DFT results

At the scalar-relativistic Hartree-Fock level, the Ca–Sr pair (neutral atoms, isolated) (lowest electronic state found, head-on collision, vs. center-of-mass energy) (remark: not checked against measurements) shows an internuclear separation at closest approach for E = 1 eV of 3.085 Å, an internuclear separation at closest approach for E = 3 eV of 2.520 Å, an internuclear separation at closest approach for E = 10 eV of 1.909 Å, an internuclear separation at closest approach for E = 30 eV of 1.493 Å, an internuclear separation at closest approach for E = 100 eV of 1.109 Å and an internuclear separation at closest approach for E = 300 eV of 0.824 Å.
According to scalar-relativistic CCSD(T), the Mo–I pair (neutral atoms, isolated) (lowest electronic state found, head-on collision, vs. center-of-mass energy) (remark: not checked against measurements) has an internuclear separation at closest approach for E = 1 eV of 2.049 Å, an internuclear separation at closest approach for E = 3 eV of 1.961 Å, an internuclear separation at closest approach for E = 10 eV of 1.782 Å, an internuclear separation at closest approach for E = 30 eV of 1.547 Å, an internuclear separation at closest approach for E = 100 eV of 1.249 Å and an internuclear separation at closest approach for E = 300 eV of 0.973 Å.